Relaxed structures from a DFT study of these cases:
- atomic F on the Co/Si-terminated CoSi(100) surface; 1.3 F atoms/nm²
- subsurface interstitial F under the Co/Si-terminated CoSi(100) surface; 1.3 F atoms/nm²
- inward diffusion of F at the Co/Si-terminated CoSi(100) surface; 1.3 F atoms/nm²
- outward diffusion of F at the Co/Si-terminated CoSi(100) surface; 1.3 F atoms/nm²
- the transition state for diffusion of F into the Co/Si-terminated CoSi(100) surface; 1.3 F atoms/nm²

They can include metastable forms, forms that only their symmetry keeps from distorting, and reference structures, such as a clean host or a free molecule. Many lattices were held, and may come from another functional. Learned potentials proposed many of the starting structures, and made any amorphous part.

A slab (40 Co, 1 F and 40 Si atoms), relaxed in rev-vdW-DF2 with the first 24 atoms held:
81
Lattice="8.833 0 0 0 8.833 0 0 0 23.3" pbc="T T F"
Co 3.776 1.568 5.5
Co 8.193 1.568 5.5
Co 3.776 5.985 5.5
Co 8.193 5.985 5.5
Si 2.903 3.722 5.555
Si 7.319 3.722 5.555
Si 2.903 8.139 5.555
Si 7.319 8.139 5.555
Si 1.514 1.514 6.374
Si 5.93 1.514 6.374
Co 0.64 3.776 6.428
Co 5.056 3.776 6.428
Si 1.514 5.93 6.374
Si 5.93 5.93 6.374
Co 0.64 8.193 6.428
Co 5.056 8.193 6.428
Co 2.848 2.848 7.708
Co 7.265 2.848 7.708
Co 2.848 7.265 7.708
Co 7.265 7.265 7.708
Si 3.722 0.695 7.763
Si 8.139 0.695 7.763
Si 3.722 5.111 7.763
Si 8.139 5.111 7.763
Co 1.574 0.632 8.631
Co 5.996 0.627 8.635
Si 0.687 2.892 8.566
Si 5.107 2.892 8.564
Co 5.994 5.048 8.637
Co 1.574 5.052 8.628
Si 0.684 7.312 8.567
Si 5.109 7.311 8.565
Co 3.788 1.547 9.916
Co 8.195 1.551 9.924
Co 3.79 5.973 9.912
Co 8.188 5.977 9.925
Si 2.907 3.712 9.957
Si 7.32 3.709 9.973
Si 2.909 8.126 9.965
Si 7.317 8.124 9.996
Si 1.511 1.5 10.788
Si 5.93 1.493 10.795
Co 0.634 3.77 10.826
Co 5.059 3.769 10.83
Si 1.509 5.926 10.774
Si 5.931 5.925 10.808
Co 0.641 8.179 10.845
Co 5.065 8.164 10.842
Co 2.833 2.845 12.078
Co 7.258 2.838 12.113
Co 2.836 7.248 12.089
Si 3.693 0.623 12.187
Si 8.156 0.669 12.213
Si 3.725 5.104 12.182
Si 8.128 5.098 12.206
Co 7.23 7.25 12.164
Co 6.006 0.617 13.014
Co 1.576 0.67 13.028
Si 0.7 2.9 12.984
Si 5.122 2.911 12.977
Co 1.563 5.077 12.975
Si 0.746 7.336 13.032
Co 5.983 5.032 13.058
Si 5.046 7.336 13.093
Co 3.781 1.637 14.194
Co 8.193 1.598 14.314
Co 3.713 5.905 14.309
Co 8.131 5.98 14.328
Si 2.877 3.747 14.436
Si 7.302 3.773 14.619
Si 7.318 8.137 14.591
Si 6.014 1.618 15.065
Co 0.694 3.823 15.07
Si 1.51 6.052 15.123
Co 0.667 8.223 15.075
Si 1.569 1.605 15.196
Co 5.039 3.684 15.246
Si 5.831 5.954 15.227
Co 5.158 8.28 15.193
Si 3.778 1.989 16.487
F 4.291 0.423 17.058

A slab (40 Co, 1 F and 40 Si atoms), relaxed in rev-vdW-DF2 with the first 24 atoms held:
81
Lattice="8.833 0 0 0 8.833 0 0 0 23.3" pbc="T T F"
Co 3.776 1.568 5.5
Co 8.193 1.568 5.5
Co 3.776 5.985 5.5
Co 8.193 5.985 5.5
Si 2.903 3.722 5.555
Si 7.319 3.722 5.555
Si 2.903 8.139 5.555
Si 7.319 8.139 5.555
Si 1.514 1.514 6.374
Si 5.93 1.514 6.374
Co 0.64 3.776 6.428
Co 5.056 3.776 6.428
Si 1.514 5.93 6.374
Si 5.93 5.93 6.374
Co 0.64 8.193 6.428
Co 5.056 8.193 6.428
Co 2.848 2.848 7.708
Co 7.265 2.848 7.708
Co 2.848 7.265 7.708
Co 7.265 7.265 7.708
Si 3.722 0.695 7.763
Si 8.139 0.695 7.763
Si 3.722 5.111 7.763
Si 8.139 5.111 7.763
Co 6.016 0.61 8.622
Si 0.688 2.903 8.577
Si 5.136 2.925 8.555
Co 1.576 5.046 8.646
Co 5.995 5.056 8.636
Si 0.693 7.325 8.581
Si 5.105 7.304 8.57
Co 1.58 0.656 8.681
Co 3.844 1.605 9.76
Co 8.161 1.573 9.923
Co 3.77 5.954 9.927
Co 8.194 5.972 9.929
Si 2.883 3.705 10.032
Si 7.301 3.721 10.002
Si 2.923 8.115 9.98
Si 7.329 8.121 9.983
Si 5.965 1.487 10.781
Si 1.486 5.93 10.802
Si 5.936 5.925 10.788
Co 5.101 8.122 10.814
Si 1.377 1.565 10.874
Co 0.615 3.78 10.873
Co 5.051 3.787 10.883
Co 0.643 8.215 10.856
F 3.612 1.328 11.677
Co 2.818 7.223 12.114
Co 7.276 7.272 12.143
Co 7.214 2.858 12.178
Si 8.125 5.119 12.232
Si 8.118 0.69 12.25
Co 2.75 3.02 12.336
Si 3.698 5.119 12.268
Si 5.162 7.239 12.973
Si 3.681 0.229 13.057
Co 5.989 0.695 13.062
Si 0.61 2.954 13.113
Si 5.073 2.958 13.123
Co 1.506 5.128 13.102
Co 5.981 5.097 13.054
Si 0.697 7.367 13.094
Co 1.436 0.703 13.179
Co 8.052 1.626 14.402
Co 8.08 6.045 14.354
Co 3.644 6.09 14.395
Co 3.609 1.738 14.64
Si 7.253 3.804 14.599
Si 7.218 8.198 14.565
Si 2.814 3.897 14.71
Co 4.951 8.296 15.034
Co 0.586 3.841 15.237
Co 5.053 3.899 15.2
Si 5.825 6.097 15.205
Si 1.332 1.622 15.334
Si 5.84 1.668 15.265
Si 1.372 6.039 15.277
Co 0.541 8.216 15.277
Si 2.741 8.231 15.296

A slab (40 Co, 1 F and 40 Si atoms), relaxed in rev-vdW-DF2 with the first 24 atoms held:
81
Lattice="8.833 0 0 0 8.833 0 0 0 23.3" pbc="T T F"
Co 3.776 1.568 5.5
Co 8.193 1.568 5.5
Co 3.776 5.985 5.5
Co 8.193 5.985 5.5
Si 2.903 3.722 5.555
Si 7.319 3.722 5.555
Si 2.903 8.139 5.555
Si 7.319 8.139 5.555
Si 1.514 1.514 6.374
Si 5.93 1.514 6.374
Co 0.64 3.776 6.428
Co 5.056 3.776 6.428
Si 1.514 5.93 6.374
Si 5.93 5.93 6.374
Co 0.64 8.193 6.428
Co 5.056 8.193 6.428
Co 2.848 2.848 7.708
Co 7.265 2.848 7.708
Co 2.848 7.265 7.708
Co 7.265 7.265 7.708
Si 3.722 0.695 7.763
Si 8.139 0.695 7.763
Si 3.722 5.111 7.763
Si 8.139 5.111 7.763
Si 0.733 2.939 8.532
Si 5.024 7.275 8.513
Co 5.976 0.619 8.644
Si 5.116 2.886 8.584
Co 1.592 5.036 8.64
Si 0.711 7.292 8.604
Co 1.592 0.622 8.652
Co 5.992 5.052 8.668
Co 8.247 1.799 9.789
Co 3.78 1.537 9.942
Si 6.999 7.725 9.904
Si 2.903 3.672 10.014
Co 3.802 5.908 9.965
Co 8.239 5.901 9.987
Si 2.964 8.079 9.984
Si 7.301 3.745 10.054
F 8.078 0.077 10.59
Si 1.536 1.486 10.815
Si 5.893 1.487 10.827
Si 1.591 5.817 10.842
Co 0.661 3.733 10.941
Co 5.049 3.695 10.899
Si 5.888 5.807 10.94
Co 0.955 7.982 10.896
Co 5.046 8.119 10.893
Si 3.721 0.615 12.248
Co 7.281 2.708 12.2
Co 2.845 2.778 12.197
Co 2.891 7.163 12.243
Si 3.726 5.002 12.284
Si 8.135 5.001 12.307
Co 7.204 7.118 12.327
Si 8.136 0.509 12.664
Co 1.564 0.59 13.052
Co 5.954 0.594 13.132
Si 0.671 2.798 13.082
Si 5.115 2.807 13.093
Co 1.581 4.983 13.104
Co 5.977 4.953 13.137
Si 0.695 7.211 13.06
Si 5.085 7.253 13.12
Co 3.69 1.49 14.387
Co 3.706 5.897 14.402
Co 8.128 5.907 14.428
Co 8.092 1.544 14.599
Si 2.877 3.656 14.609
Si 2.858 8.074 14.601
Si 7.284 3.697 14.695
Si 7.248 8.069 14.794
Co 0.672 3.727 15.187
Co 5.057 3.703 15.225
Co 0.649 8.145 15.159
Co 5.04 8.127 15.23
Si 1.472 1.522 15.271
Si 5.819 1.502 15.313
Si 1.458 5.949 15.251
Si 5.851 5.92 15.288

A slab (40 Co, 1 F and 40 Si atoms), relaxed in rev-vdW-DF2 with the first 24 atoms held:
81
Lattice="8.833 0 0 0 8.833 0 0 0 23.3" pbc="T T F"
Co 3.776 1.568 5.5
Co 8.193 1.568 5.5
Co 3.776 5.985 5.5
Co 8.193 5.985 5.5
Si 2.903 3.722 5.555
Si 7.319 3.722 5.555
Si 2.903 8.139 5.555
Si 7.319 8.139 5.555
Si 1.514 1.514 6.374
Si 5.93 1.514 6.374
Co 0.64 3.776 6.428
Co 5.056 3.776 6.428
Si 1.514 5.93 6.374
Si 5.93 5.93 6.374
Co 0.64 8.193 6.428
Co 5.056 8.193 6.428
Co 2.848 2.848 7.708
Co 7.265 2.848 7.708
Co 2.848 7.265 7.708
Co 7.265 7.265 7.708
Si 3.722 0.695 7.763
Si 8.139 0.695 7.763
Si 3.722 5.111 7.763
Si 8.139 5.111 7.763
Co 1.576 0.632 8.63
Co 5.993 0.631 8.631
Si 0.687 2.894 8.565
Si 5.105 2.893 8.566
Co 1.576 5.048 8.633
Co 5.993 5.048 8.631
Si 0.688 7.308 8.566
Si 5.104 7.308 8.565
Co 3.778 1.554 9.919
Co 8.193 1.554 9.92
Co 3.777 5.969 9.922
Co 8.196 5.97 9.925
Si 2.904 3.71 9.974
Si 7.32 3.711 9.975
Si 2.902 8.124 9.973
Si 7.319 8.124 9.972
Si 1.514 1.506 10.781
Si 5.929 1.503 10.784
Co 0.642 3.764 10.832
Co 5.059 3.759 10.83
Si 1.514 5.917 10.794
Si 5.932 5.918 10.787
Co 0.642 8.177 10.826
Co 5.058 8.174 10.829
Co 2.843 2.839 12.124
Co 7.253 2.839 12.126
Co 2.837 7.253 12.128
Co 7.257 7.253 12.124
Si 3.726 0.673 12.188
Si 8.139 0.672 12.187
Si 3.724 5.09 12.194
Si 8.152 5.093 12.207
Co 5.988 0.646 13.01
Co 1.577 0.653 13.001
Si 0.686 2.898 12.985
Si 5.106 2.896 13.001
Co 5.997 5.063 13.015
Si 0.693 7.319 12.997
Si 5.11 7.311 12.998
Co 1.584 5.085 13.054
Co 3.722 1.557 14.31
Co 8.122 1.56 14.302
Co 3.739 5.99 14.302
Co 8.176 5.992 14.329
Si 2.901 3.733 14.508
Si 7.305 3.744 14.547
Si 2.88 8.129 14.539
Si 7.305 8.145 14.537
Si 1.468 1.603 15.131
Co 0.665 3.765 15.056
Co 5.09 3.788 15.114
Co 0.66 8.248 15.078
Co 5.091 8.206 15.11
Si 5.883 1.589 15.158
Si 5.903 6.004 15.158
Si 1.47 6.054 15.317
F 1.781 5.81 16.925

A slab (40 Co, 1 F and 40 Si atoms), relaxed in rev-vdW-DF2 with the first 24 atoms held:
81
Lattice="8.833 0 0 0 8.833 0 0 0 23.3" pbc="T T F"
Co 3.776 1.568 5.5
Co 8.193 1.568 5.5
Co 3.776 5.985 5.5
Co 8.193 5.985 5.5
Si 2.903 3.722 5.555
Si 7.319 3.722 5.555
Si 2.903 8.139 5.555
Si 7.319 8.139 5.555
Si 1.514 1.514 6.374
Si 5.93 1.514 6.374
Co 0.64 3.776 6.428
Co 5.056 3.776 6.428
Si 1.514 5.93 6.374
Si 5.93 5.93 6.374
Co 0.64 8.193 6.428
Co 5.056 8.193 6.428
Co 2.848 2.848 7.708
Co 7.265 2.848 7.708
Co 2.848 7.265 7.708
Co 7.265 7.265 7.708
Si 3.722 0.695 7.763
Si 8.139 0.695 7.763
Si 3.722 5.111 7.763
Si 8.139 5.111 7.763
Co 1.581 0.625 8.638
Co 5.99 0.626 8.624
Si 0.691 2.897 8.565
Si 5.108 2.897 8.566
Co 1.574 5.047 8.635
Co 5.994 5.055 8.638
Si 0.685 7.312 8.566
Si 5.107 7.308 8.564
Co 8.235 1.539 9.89
Co 3.769 1.564 9.919
Co 3.779 5.977 9.912
Co 8.192 5.983 9.936
Si 2.902 3.712 9.978
Si 7.323 3.713 9.979
Si 2.906 8.138 9.979
Si 7.323 8.133 9.983
Si 1.511 1.506 10.804
Si 5.9 1.47 10.759
Co 5.06 3.764 10.85
Si 1.573 5.948 10.754
Si 5.92 5.929 10.808
Co 5.055 8.186 10.83
Co 0.63 3.778 10.862
Co 0.644 8.176 10.857
Co 7.256 2.645 11.985
Co 2.85 2.846 12.123
Co 2.834 7.295 12.145
Si 3.738 0.698 12.21
Si 3.69 5.131 12.19
Si 8.38 5.365 12.158
Co 7.244 7.283 12.171
Si 8.17 0.641 12.264
Si 0.748 2.877 13.035
Si 5.095 2.91 13.013
Co 5.748 5.235 13.021
Si 5.058 7.385 13.034
Co 1.599 0.676 13.06
Co 5.997 0.658 13.072
Co 1.602 5.103 13.061
Si 0.747 7.384 13.097
F 7.431 4.199 13.16
Co 3.74 1.599 14.341
Co 8.186 1.585 14.409
Co 3.701 6.035 14.38
Co 8.214 6.116 14.446
Si 2.916 3.772 14.564
Si 2.912 8.198 14.618
Si 7.322 8.211 14.641
Co 0.689 3.816 15.149
Co 5.127 3.839 15.147
Si 1.523 1.623 15.227
Si 5.902 1.619 15.185
Si 5.906 6.047 15.189
Co 5.103 8.241 15.175
Co 0.724 8.269 15.195
Si 1.519 6.042 15.268
Si 7.345 3.63 15.469

A slab (40 Co, 1 F and 40 Si atoms), relaxed in rev-vdW-DF2 with the first 24 atoms held:
81
Lattice="8.833 0 0 0 8.833 0 0 0 23.3" pbc="T T F"
Co 3.776 1.568 5.5
Co 8.193 1.568 5.5
Co 3.776 5.985 5.5
Co 8.193 5.985 5.5
Si 2.903 3.722 5.555
Si 7.319 3.722 5.555
Si 2.903 8.139 5.555
Si 7.319 8.139 5.555
Si 1.514 1.514 6.374
Si 5.93 1.514 6.374
Co 0.64 3.776 6.428
Co 5.056 3.776 6.428
Si 1.514 5.93 6.374
Si 5.93 5.93 6.374
Co 0.64 8.193 6.428
Co 5.056 8.193 6.428
Co 2.848 2.848 7.708
Co 7.265 2.848 7.708
Co 2.848 7.265 7.708
Co 7.265 7.265 7.708
Si 3.722 0.695 7.763
Si 8.139 0.695 7.763
Si 3.722 5.111 7.763
Si 8.139 5.111 7.763
Co 1.577 0.629 8.637
Co 5.992 0.632 8.629
Si 0.692 2.895 8.565
Si 5.103 2.894 8.568
Co 1.577 5.048 8.634
Co 5.991 5.049 8.63
Si 0.689 7.308 8.567
Si 5.104 7.308 8.565
Co 3.775 1.558 9.923
Co 8.207 1.555 9.91
Co 3.78 5.965 9.919
Co 8.202 5.966 9.924
Si 2.902 3.707 9.988
Si 7.328 3.713 9.962
Si 2.901 8.124 9.973
Si 7.322 8.126 9.965
Si 1.513 1.508 10.801
Si 5.929 1.503 10.78
Co 0.649 3.761 10.835
Co 5.056 3.756 10.843
Si 1.511 5.913 10.798
Si 5.929 5.912 10.786
Co 0.639 8.183 10.839
Co 5.055 8.181 10.825
Co 7.264 2.83 12.074
Co 2.842 7.248 12.107
Co 7.254 7.253 12.096
Si 3.722 0.677 12.189
Si 8.146 0.678 12.192
Co 2.819 2.833 12.151
Si 3.723 5.08 12.205
Si 8.123 5.054 12.223
Co 6.009 0.626 13.001
Si 0.638 2.925 13.041
Si 5.195 2.905 13.029
Co 1.581 5.056 13.037
Co 5.987 5.07 12.998
Si 0.691 7.302 12.99
Si 5.098 7.294 12.975
Co 1.572 0.637 13.05
Co 3.771 1.567 14.29
Co 8.092 1.584 14.334
Co 3.719 5.997 14.323
Co 8.172 6.008 14.276
Si 7.281 8.094 14.509
Si 2.939 3.757 14.579
Si 2.886 8.141 14.556
Co 5.128 3.77 15.082
Si 5.936 5.988 15.11
Co 0.643 8.245 15.143
Co 5.092 8.186 15.075
Si 1.639 1.604 15.172
Si 5.907 1.562 15.163
Co 0.755 3.726 15.159
Si 1.461 6.001 15.188
Si 8.552 0.952 16.408
F 8.071 1.352 17.902

A slab (40 Co, 1 F and 40 Si atoms), relaxed in rev-vdW-DF2 with the first 24 atoms held:
81
Lattice="8.833 0 0 0 8.833 0 0 0 23.3" pbc="T T F"
Co 3.776 1.568 5.5
Co 8.193 1.568 5.5
Co 3.776 5.985 5.5
Co 8.193 5.985 5.5
Si 2.903 3.722 5.555
Si 7.319 3.722 5.555
Si 2.903 8.139 5.555
Si 7.319 8.139 5.555
Si 1.514 1.514 6.374
Si 5.93 1.514 6.374
Co 0.64 3.776 6.428
Co 5.056 3.776 6.428
Si 1.514 5.93 6.374
Si 5.93 5.93 6.374
Co 0.64 8.193 6.428
Co 5.056 8.193 6.428
Co 2.848 2.848 7.708
Co 7.265 2.848 7.708
Co 2.848 7.265 7.708
Co 7.265 7.265 7.708
Si 3.722 0.695 7.763
Si 8.139 0.695 7.763
Si 3.722 5.111 7.763
Si 8.139 5.111 7.763
Co 1.578 0.628 8.634
Co 5.994 0.628 8.63
Si 0.69 2.893 8.563
Si 5.104 2.894 8.565
Co 1.576 5.049 8.633
Co 5.992 5.052 8.631
Si 0.686 7.309 8.568
Si 5.105 7.309 8.567
Co 8.205 1.549 9.911
Co 3.777 1.555 9.919
Co 3.779 5.972 9.92
Co 8.195 5.97 9.927
Si 2.901 3.709 9.977
Si 7.323 3.712 9.962
Si 2.903 8.125 9.977
Si 7.323 8.124 9.981
Si 1.514 1.504 10.79
Si 5.929 1.5 10.777
Co 0.64 3.764 10.825
Co 5.058 3.76 10.827
Si 1.508 5.922 10.79
Si 5.935 5.921 10.791
Co 0.639 8.177 10.839
Co 5.064 8.178 10.832
Co 2.832 2.838 12.127
Co 7.254 2.821 12.072
Co 7.273 7.249 12.143
Co 2.842 7.257 12.127
Si 3.731 0.684 12.189
Si 8.152 0.685 12.219
Si 3.728 5.089 12.185
Si 8.125 5.052 12.239
Co 1.573 0.648 13.016
Co 6.011 0.657 13.022
Si 0.645 2.9 12.989
Si 5.159 2.915 13.01
Co 1.583 5.07 13.006
Co 5.98 5.077 12.997
Si 0.688 7.301 13.009
Si 5.117 7.32 12.994
Co 3.741 1.572 14.303
Co 3.74 5.989 14.3
Co 8.132 5.952 14.35
Co 8.144 1.593 14.378
Si 2.898 3.737 14.526
Si 2.913 8.159 14.521
Si 7.333 8.152 14.536
Co 0.694 3.802 15.044
Si 1.491 1.606 15.142
Si 5.897 1.621 15.138
Co 5.084 3.807 15.089
Si 1.489 6.014 15.147
Si 5.905 5.993 15.131
Co 0.7 8.206 15.118
Co 5.113 8.214 15.107
Si 7.331 3.733 15.508
F 7.427 3.737 17.167

A slab (40 Co, 1 F and 40 Si atoms), relaxed in rev-vdW-DF2 with the first 24 atoms held:
81
Lattice="8.833 0 0 0 8.833 0 0 0 23.3" pbc="T T F"
Co 3.776 1.568 5.5
Co 8.193 1.568 5.5
Co 3.776 5.985 5.5
Co 8.193 5.985 5.5
Si 2.903 3.722 5.555
Si 7.319 3.722 5.555
Si 2.903 8.139 5.555
Si 7.319 8.139 5.555
Si 1.514 1.514 6.374
Si 5.93 1.514 6.374
Co 0.64 3.776 6.428
Co 5.056 3.776 6.428
Si 1.514 5.93 6.374
Si 5.93 5.93 6.374
Co 0.64 8.193 6.428
Co 5.056 8.193 6.428
Co 2.848 2.848 7.708
Co 7.265 2.848 7.708
Co 2.848 7.265 7.708
Co 7.265 7.265 7.708
Si 3.722 0.695 7.763
Si 8.139 0.695 7.763
Si 3.722 5.111 7.763
Si 8.139 5.111 7.763
Si 5.101 7.301 8.55
Co 1.58 0.634 8.639
Co 5.998 0.667 8.62
Si 0.689 2.891 8.568
Si 5.103 2.9 8.575
Co 1.578 5.038 8.628
Co 5.988 5.036 8.634
Si 0.695 7.31 8.568
Co 3.774 1.574 9.931
Co 8.198 1.563 9.928
Co 8.205 5.947 9.903
Co 3.761 5.964 9.938
Si 7.351 8.131 9.928
Si 2.901 3.722 9.999
Si 7.312 3.709 9.993
Si 2.896 8.127 10
Co 5.132 8.221 10.673
Si 1.511 1.509 10.803
Si 5.95 1.513 10.806
Si 1.464 5.865 10.789
Si 5.928 5.914 10.782
Co 0.629 8.215 10.829
Co 0.631 3.738 10.853
Co 5.055 3.763 10.886
Co 7.339 7.217 12.024
Co 2.597 7.161 12.11
Si 3.743 0.811 12.174
Co 7.261 2.835 12.156
Co 2.813 2.868 12.164
Si 8.141 0.66 12.264
Si 3.692 5.059 12.305
Si 8.142 5.065 12.254
F 4.456 7.523 12.495
Co 1.604 0.624 13.037
Si 0.673 2.888 13.039
Co 6.042 0.69 13.092
Si 5.118 2.869 13.073
Co 1.524 5.04 13.105
Co 5.989 5.006 13.088
Si 0.599 7.327 13.071
Si 5.803 7.176 13.578
Co 3.704 1.519 14.349
Co 8.153 1.6 14.395
Co 8.014 6.064 14.404
Co 3.667 5.899 14.508
Si 2.864 3.692 14.587
Si 7.265 3.751 14.653
Si 2.869 8.109 14.667
Si 1.485 1.589 15.198
Co 5.042 3.677 15.227
Co 0.647 3.797 15.165
Si 1.391 6.022 15.221
Co 0.666 8.237 15.168
Si 7.31 8.37 15.158
Si 5.849 1.554 15.285
Co 5.074 8.151 15.364
Si 5.74 5.812 15.574

A slab (40 Co, 1 F and 40 Si atoms), relaxed in rev-vdW-DF2 with the first 24 atoms held:
81
Lattice="8.833 0 0 0 8.833 0 0 0 23.3" pbc="T T F"
Co 3.776 1.568 5.5
Co 8.193 1.568 5.5
Co 3.776 5.985 5.5
Co 8.193 5.985 5.5
Si 2.903 3.722 5.555
Si 7.319 3.722 5.555
Si 2.903 8.139 5.555
Si 7.319 8.139 5.555
Si 1.514 1.514 6.374
Si 5.93 1.514 6.374
Co 0.64 3.776 6.428
Co 5.056 3.776 6.428
Si 1.514 5.93 6.374
Si 5.93 5.93 6.374
Co 0.64 8.193 6.428
Co 5.056 8.193 6.428
Co 2.848 2.848 7.708
Co 7.265 2.848 7.708
Co 2.848 7.265 7.708
Co 7.265 7.265 7.708
Si 3.722 0.695 7.763
Si 8.139 0.695 7.763
Si 3.722 5.111 7.763
Si 8.139 5.111 7.763
Co 1.574 0.634 8.631
Co 5.995 0.629 8.636
Si 0.686 2.891 8.566
Si 5.107 2.891 8.566
Co 1.575 5.05 8.628
Co 5.994 5.048 8.635
Si 0.686 7.313 8.566
Si 5.108 7.312 8.564
Co 3.788 1.549 9.922
Co 8.193 1.551 9.926
Co 3.789 5.972 9.909
Co 8.191 5.976 9.92
Si 2.906 3.708 9.961
Si 7.318 3.706 9.974
Si 2.909 8.129 9.966
Si 7.319 8.127 9.99
Si 1.512 1.499 10.79
Si 5.928 1.493 10.804
Co 0.637 3.762 10.826
Co 5.059 3.761 10.83
Si 1.51 5.922 10.773
Si 5.931 5.927 10.794
Co 0.642 8.18 10.844
Co 5.063 8.176 10.843
Co 2.835 2.842 12.092
Co 7.254 2.833 12.122
Co 2.835 7.247 12.084
Co 7.239 7.256 12.148
Si 3.699 0.633 12.218
Si 8.144 0.666 12.214
Si 3.722 5.097 12.177
Si 8.141 5.101 12.188
Co 1.572 0.665 13.024
Si 0.697 2.894 12.991
Si 5.119 2.907 12.992
Co 1.568 5.065 12.982
Co 5.995 5.054 13.008
Si 0.752 7.332 13.031
Si 5.048 7.333 13.049
Co 5.998 0.625 13.06
Co 3.742 1.646 14.246
Co 8.172 1.581 14.32
Co 3.716 5.921 14.293
Co 8.136 5.976 14.308
Si 2.887 3.754 14.494
Si 7.318 3.753 14.552
Si 7.316 8.141 14.577
Co 0.693 3.802 15.087
Co 5.094 3.789 15.147
Si 1.507 6.033 15.123
Co 0.661 8.204 15.082
Si 1.54 1.586 15.162
Si 5.968 1.647 15.159
Si 5.869 5.99 15.151
Co 5.121 8.252 15.161
Si 3.882 1.335 16.55
F 4.045 8.44 16.872

A slab (40 Co, 1 F and 40 Si atoms), relaxed in rev-vdW-DF2 with the first 24 atoms held:
81
Lattice="8.833 0 0 0 8.833 0 0 0 23.3" pbc="T T F"
Co 3.776 1.568 5.5
Co 8.193 1.568 5.5
Co 3.776 5.985 5.5
Co 8.193 5.985 5.5
Si 2.903 3.722 5.555
Si 7.319 3.722 5.555
Si 2.903 8.139 5.555
Si 7.319 8.139 5.555
Si 1.514 1.514 6.374
Si 5.93 1.514 6.374
Co 0.64 3.776 6.428
Co 5.056 3.776 6.428
Si 1.514 5.93 6.374
Si 5.93 5.93 6.374
Co 0.64 8.193 6.428
Co 5.056 8.193 6.428
Co 2.848 2.848 7.708
Co 7.265 2.848 7.708
Co 2.848 7.265 7.708
Co 7.265 7.265 7.708
Si 3.722 0.695 7.763
Si 8.139 0.695 7.763
Si 3.722 5.111 7.763
Si 8.139 5.111 7.763
Co 1.576 0.632 8.63
Co 5.993 0.63 8.636
Si 0.687 2.892 8.564
Si 5.106 2.893 8.567
Co 1.577 5.049 8.627
Co 5.993 5.048 8.637
Si 0.686 7.311 8.566
Si 5.107 7.311 8.566
Co 3.786 1.55 9.921
Co 8.193 1.551 9.92
Co 3.789 5.971 9.913
Co 8.189 5.978 9.921
Si 2.907 3.709 9.967
Si 7.318 3.711 9.971
Si 2.91 8.128 9.967
Si 7.314 8.122 9.99
Si 1.514 1.5 10.783
Si 5.925 1.498 10.799
Co 0.642 3.766 10.817
Co 5.053 3.762 10.843
Si 1.513 5.925 10.773
Si 5.925 5.922 10.805
Co 0.638 8.173 10.835
Co 5.064 8.174 10.841
Co 2.843 2.835 12.106
Co 7.258 2.844 12.104
Co 2.847 7.246 12.085
Si 3.704 0.63 12.219
Si 8.139 0.663 12.188
Si 3.731 5.098 12.2
Si 8.135 5.101 12.189
Co 7.226 7.248 12.16
Co 5.996 0.643 13.029
Co 1.569 0.658 12.993
Si 0.696 2.908 12.965
Si 5.119 2.881 13.007
Co 5.99 5.039 13.044
Co 1.569 5.075 12.977
Si 0.755 7.327 13.02
Si 5.049 7.345 13.079
Co 3.693 1.628 14.288
Co 8.2 1.582 14.279
Co 3.736 5.917 14.328
Co 8.145 5.98 14.31
Si 2.872 3.778 14.508
Si 7.312 3.756 14.556
Si 7.33 8.128 14.573
Si 1.511 1.594 15.1
Co 0.685 3.807 15.067
Si 1.516 6.032 15.126
Co 0.682 8.205 15.067
Si 6.124 1.564 15.162
Co 5.071 3.741 15.182
Si 5.87 5.992 15.207
Co 5.162 8.272 15.184
Si 4.234 2.044 16.387
F 3.659 1.801 17.88
